Calculated properties

amorphous InGaZnO4, O atom (bonded to 2 In and 2 Zn; 2.98 Å from the defect) at interstitial H (charge -1; as H on metal; nearest metals In at 1.9 Å, Zn at 2.1 Å, Ga at 2.1 Å, Zn at 2.3 Å and In at 3.1 Å) by DFT-r2SCAN (remark: not checked against measurements; a learned potential made the glass; usually not the lowest form at this charge; without the cell's charged background, about 0.2 eV higher per unit of positive charge; with the core hole its sign may differ) → initial-state contribution to the O 1s binding energy shift from the average over O atoms in the defect-free film 0.22 eV, defect-induced initial-state shift in the O 1s binding energy of the same atom -0.14 eV
amorphous In-Ga-Zn oxide (In:Ga:Zn = 3:1:1), O atom (bonded to 3 In and 1 Ga; to 2 In and 1 Ga without the defect; 3.31 Å from the defect) at an O vacancy holding two H (charge +2; as one H on metal and a hydroxyl; the missing O was bonded to 3 In and 1 Ga; nearest metals Ga at 1.7 Å, In at 2.3 Å, In at 2.6 Å, In at 2.9 Å and In at 3.3 Å) by DFT-r2SCAN (remark: not checked against measurements; a learned potential made the glass; without the cell's charged background, about 0.2 eV higher per unit of positive charge; with the core hole its sign may differ) → initial-state contribution to the O 1s binding energy shift from the average over O atoms in the defect-free film 0.55 eV, defect-induced initial-state shift in the O 1s binding energy of the same atom 0.29 eV
amorphous InZnO_x (In/Zn = 1/3), O atom (bonded to 1 In and 2 Zn; 3.35 Å from the defect) at an O vacancy (charge 0; the missing O was bonded to 1 In and 3 Zn; nearest metals Zn at 1.7 Å, In at 1.9 Å, Zn at 1.9 Å, Zn at 2.2 Å and Zn at 3.0 Å) by DFT-r2SCAN (remark: not checked against measurements; a learned potential made the glass; it may ionize in a larger cell; with the core hole its sign may differ) → initial-state contribution to the O 1s binding energy shift from the average over O atoms in the defect-free film -0.34 eV, defect-induced initial-state shift in the O 1s binding energy of the same atom -0.17 eV
amorphous 10:1:1 indium-gallium-zinc oxide, O atom (bonded to 3 In; 3.92 Å from the defect) at interstitial H (charge -1; as H on metal; nearest metals In at 1.7 Å, In at 2.2 Å, Zn at 2.3 Å, Zn at 3.4 Å and In at 3.5 Å) by DFT-r2SCAN (remark: not checked against measurements; a learned potential made the glass; usually not the lowest form at this charge; includes a lasting rearrangement of the glass; without the cell's charged background, about 0.2 eV higher per unit of positive charge; with the core hole its sign may differ) → initial-state contribution to the O 1s binding energy shift from the average over O atoms in the defect-free film -0.50 eV, defect-induced initial-state shift in the O 1s binding energy of the same atom -0.02 eV
amorphous 5:1:6 indium-gallium-zinc oxide, O atom (bonded to 3 In and 1 Zn; 3.38 Å from the defect) at an O vacancy (charge +2; the missing O was bonded to 1 In, 1 Ga and 1 Zn; nearest metals Zn at 2.4 Å, Ga at 2.7 Å, In at 2.8 Å, Zn at 3.2 Å and Zn at 3.3 Å) by DFT-r2SCAN (remark: not checked against measurements; a learned potential made the glass; without the cell's charged background, about 0.2 eV higher per unit of positive charge; with the core hole its sign may differ) → initial-state contribution to the O 1s binding energy shift from the average over O atoms in the defect-free film -0.19 eV, defect-induced initial-state shift in the O 1s binding energy of the same atom -0.27 eV
amorphous 1:3:6 indium-gallium-zinc oxide, O atom (bonded to 2 Ga and 2 Zn; 2.66 Å from the defect) at an O vacancy (charge 0; the missing O was bonded to 2 Ga and 1 Zn; nearest metals Ga at 1.3 Å, Ga at 1.7 Å, Zn at 2.3 Å, Ga at 3.1 Å and Zn at 3.1 Å) by DFT-r2SCAN (remark: not checked against measurements; a learned potential made the glass; with the core hole its sign may differ) → initial-state contribution to the O 1s binding energy shift from the average over O atoms in the defect-free film 0.43 eV, defect-induced initial-state shift in the O 1s binding energy of the same atom -0.07 eV
amorphous In-Ga-Zn oxide (In:Ga:Zn = 2:1:2), O atom (bonded to 2 In, 1 Ga and 1 Zn; 2.80 Å from the defect) at an O vacancy (charge +2; the missing O was bonded to 1 In and 2 Ga; nearest metals Ga at 2.6 Å, In at 2.7 Å, Ga at 2.8 Å, Zn at 3.3 Å and Ga at 3.3 Å) by DFT-r2SCAN (remark: not checked against measurements; a learned potential made the glass; without the cell's charged background, about 0.2 eV higher per unit of positive charge; with the core hole its sign may differ) → initial-state contribution to the O 1s binding energy shift from the average over O atoms in the defect-free film 0.56 eV, defect-induced initial-state shift in the O 1s binding energy of the same atom -0.02 eV
amorphous 1:1:2 indium-gallium-zinc oxide, O atom (bonded to 2 In and 1 Ga; 2.96 Å from the defect) at an O vacancy (charge 0; the missing O was bonded to 1 In, 1 Ga and 2 Zn; nearest metals Zn at 1.6 Å, Zn at 1.7 Å, In at 2.1 Å, Ga at 2.9 Å and Ga at 3.7 Å) by DFT-r2SCAN (remark: not checked against measurements; a learned potential made the glass; includes a lasting rearrangement of the glass; with the core hole its sign may differ) → initial-state contribution to the O 1s binding energy shift from the average over O atoms in the defect-free film -0.91 eV, defect-induced initial-state shift in the O 1s binding energy of the same atom 0.16 eV
amorphous In-Ga oxide (In:Ga = 1:1), O atom (bonded to 1 In and 2 Ga; 3.62 Å from the defect) at an O vacancy holding one H (charge +1; as H on metal; the missing O was bonded to 1 In and 2 Ga; nearest metals Ga at 1.8 Å, In at 2.0 Å, Ga at 2.7 Å, Ga at 3.0 Å and In at 3.2 Å) by DFT-r2SCAN (remark: not checked against measurements; a learned potential made the glass; without the cell's charged background, about 0.2 eV higher per unit of positive charge; with the core hole its sign may differ) → initial-state contribution to the O 1s binding energy shift from the average over O atoms in the defect-free film 0.09 eV, defect-induced initial-state shift in the O 1s binding energy of the same atom 0.00 eV
amorphous 5:1:3 indium-gallium-zinc oxide, interstitial H (charge -1) by DFT-r2SCAN (remark: not checked against measurements; a learned potential made the glass; without the cell's charged background, about 0.2 eV higher per unit of positive charge; with the core hole its sign may differ; some sites include a lasting rearrangement of the glass; most sites probably have a lower form) → initial-state O 1s ⟨E$_{B}$(with defect) − E$_{B}$(without defect)⟩ over the same O atoms within 4 Å of the defect (average of 16 sites) -0.11 eV, initial-state O 1s binding energy shift (averaged over O atoms within 4 Å of the defect, relative to the same atoms in the defect-free structure, minimum of 16 sites) -0.27 eV, initial-state O 1s binding energy shift (averaged over O atoms within 4 Å of the defect, relative to the same atoms in the defect-free structure, maximum of 16 sites) 0.05 eV
amorphous GaZnO_x (Ga/Zn = 1/5), O atom (neighbours Zn at 1.90 Å (which has 4 O), Zn at 1.94 Å (3 O), Zn at 2.01 Å (4 O), Zn at 2.06 Å (3 O); 2.82 Å from the defect) at an O vacancy (charge 0; the missing O was bonded to 4 Zn; nearest metals Zn at 1.5 Å, Zn at 1.7 Å, Zn at 2.0 Å, Zn at 2.1 Å and Zn at 2.8 Å) by DFT-r2SCAN (remark: not checked against measurements; a learned potential made the glass; with the core hole its sign may differ) → initial-state contribution to the O 1s binding energy shift from the average over O atoms in the defect-free film 0.04 eV, defect-induced initial-state shift in the O 1s binding energy of the same atom 0.23 eV
amorphous InGaO_x (In/Ga = 3/1), O atom (bonded to 4 In; 2.97 Å from the defect) at an O vacancy holding one H (charge +1; as H on metal; the missing O was bonded to 2 In and 2 Ga; nearest metals Ga at 2.0 Å, In at 2.1 Å, Ga at 2.3 Å, In at 2.7 Å and Ga at 3.3 Å) by DFT-r2SCAN (remark: not checked against measurements; a learned potential made the glass; without the cell's charged background, about 0.2 eV higher per unit of positive charge; with the core hole its sign may differ) → initial-state contribution to the O 1s binding energy shift from the average over O atoms in the defect-free film 0.12 eV, defect-induced initial-state shift in the O 1s binding energy of the same atom 0.01 eV